DFT results

We ran r2SCAN on N incorporated on the O sublattice neighboring N incorporated on the O sublattice (N_O–N_O) in monoclinic zirconium dioxide (P21/c) (charge +1, at a 3-fold site of O, C1 symmetry, atom: one of the defect's two N, with 1 N, 3 Zr and 3 O as neighbours) and found that its largest eigenvalue of the on-site force-constant matrix (all other atoms held fixed) is 36.7 eV/Å², its on-site force constant along the intermediate principal axis (all other atoms fixed) is 14.8 eV/Å² and its lowest eigenvalue of the single-atom Hessian (all other atoms frozen) is 10.2 eV/Å².